DFT-HSE06 gives a Ba_Al center in cubic ordered Ga0.75Al0.25P (P-43m, no. 215) (an ordered alloy) (remark: a further charge may be stable; not checked against measurements) a lowest stable charge state q of -1 e.
r2SCAN on HSE06 geometries gives a Pd_Ga center in hexagonal gallium(III) nitride (charge 0, spin 3/2, about C3v symmetry, nucleus: N with 3 Ga at 1.93 to 1.94 Å and 1 Pd at 2.09 Å, 2.09 Å from the atom with the most spin, mean of 4 alike) (remark: in a test radical the isotropic part was over 25% off the all-electron value) an isotropic hyperfine parameter A_iso of ¹⁴N of 13.8 MHz and a ¹⁴N dipolar HFCC A_dip (A∥ = A_iso + 2A_dip) of 4.16 MHz.
RPBE//r2SCAN+rVV10 gives the etch step *W + *I → WI(g) (the W is an adatom, and takes I from the terrace) on W(110) with 0.9 I per nm² on its terrace (1.13 nm² cell) (remark: not checked against measurements; a higher saddle may lie on the way; the open-shell product is less sure; the saddle may be that of another motion) an overall barrier including desorption (largest rise from any state to a later one) of 6.42 eV.
ωB97M-V//ωB97X-D3(BJ) predicts that the gas-phase ligand exchange CuI + TiCl4 → CuCl + TiCl3I (remark: not checked against measurements) has a reaction enthalpy ΔH_r (298 K) of 55.6 kJ/mol, a ΔG_r at 1 bar and 100 °C of 52.0 kJ/mol, a ΔG_r at 1 bar and 200 °C of 51.3 kJ/mol, a ΔG_r at 1 bar and 300 °C of 50.7 kJ/mol and a ΔG_r at 1 bar and 400 °C of 50.2 kJ/mol.
DD-PBE0 on HSE06 geometries gives the (P_Si + N_O) complex in hafnon (hafnium orthosilicate) (charge +1, spin 1/2, about Cs symmetry, nucleus: Hf with 7 O at 2.07 to 2.29 Å and 1 N at 2.24 Å, 2.24 Å from the atom with the most spin) a local spin population from Voronoi analysis of -0.005 electrons.
RPBE//r2SCAN+rVV10 predicts that the reaction H(g) → H(surface) on H-adsorbed Ru(10-10) (θ = 4.4 H/nm², initially adsorbate-free surface) (0.92 nm² cell) (remark: r2SCAN+rVV10 missed its lab check; its electronic state is in doubt; r2SCAN+rVV10's magnetism here may be an artefact) has an average reaction energy from zero to this coverage of -2.72 eV.
r2SCAN+rVV10 predicts that the 6-cation-layer CeO2(100) slab (fluorite, Fm-3m) in vacuum (in-plane lattice relaxed, with areas as cut, bare) (remark: not checked against measurements; the k-mesh can miss a band edge) has a mean electron affinity χ of the two faces, referenced to the bulk conduction band minimum of 5.56 eV.
r2SCAN+rVV10 on r2SCAN geometries predicts that cleavage along a (100) plane doped with Au at Mo sites in cubic molybdenum (Mo) (Im-3m, no. 229) (2.52 Au per nm² or 1 per 4 primitive cells of the plane, neutral cell, cut between atomic planes 1.58 Å apart) (remark: not checked against measurements; r2SCAN probably overstates the clean faces' magnetism) has a Griffith work of fracture after relaxation (both fracture surfaces together) of 6.38 J/m².
DFT-r2SCAN gives a vanadium atom occupying a Si lattice site paired with a S atom occupying a C lattice site in 4H-silicon carbide (4H polytype, charge +3, on the C site with 4 Si at 1.89 Å and the Si site with 4 C at 1.88 to 1.89 Å) (remark: such values missed their lab check) an initial-state contribution to the C 1s XPS binding-energy shift from the pristine crystal, averaged over 3 atoms 2.2 Å from the defect centre of 1.58 eV, an initial-state contribution to the Si 2p XPS binding-energy shift from the pristine crystal, averaged over 3 atoms 2.9 Å from the defect centre of 1.55 eV, a mean C 1s BE shift vs. defect-free bulk in the initial-state approximation (4 atoms 3.4 Å from the defect centre, lower-valued of 2 groups at this distance) of 1.15 eV, an initial-state C 1s core-level shift (CLS, binding-energy scale) from pristine bulk for one atom in the shell 3.4 Å from the defect center, higher in value of the shell's 2 site classes of 2.39 eV and an initial-state contribution to the Si 2p XPS binding-energy shift from the pristine crystal, averaged over 3 atoms 3.5 Å from the defect centre of 1.38 eV.
r2SCAN+rVV10 gives parallel bilayer WSi2N4, AbBcBbA BcCaCcB → AbBcBbA CaAbAaC sliding (under a vertical pressure of 1 GPa, sites lettered from the bottom, anions in capitals) (remark: this method missed its lab check) a shear soliton width (Frenkel-Kontorova model) of 6.49 nm.
DFT-r2SCAN gives a Ga atom (bonded to 4 O; to 5 O without the defect; 2.37 Å from the defect) at an O vacancy (charge 0; the missing O was bonded to 1 In and 2 Ga; nearest metals In at 1.6 Å, Ga at 1.7 Å, Ga at 2.4 Å, Ga at 3.2 Å and Ga at 3.7 Å) in amorphous indium gallium oxide with an atomic In:Ga ratio of 1:2 (remark: such values missed their lab check; a learned potential made the glass) a ⁷¹Ga quadrupole coupling C_Q (eQV_zz/h) of 30.4 MHz and an EFG tensor asymmetry of 0.24.
DFT-r2SCAN predicts that C_B-doped cubic BN (F-43m) at 3.12% B-site occupancy (2.7×10^21 cm^-3) (periodic array of neutral dopants, at the undoped r2SCAN lattice, site symmetry 3m, no spin-orbit coupling) (remark: not checked against measurements) has a proportion of the CBM wavefunction residing on C of 6.2 % and an exchange splitting of the conduction band minimum (minority minus majority spin) of -0.234 eV.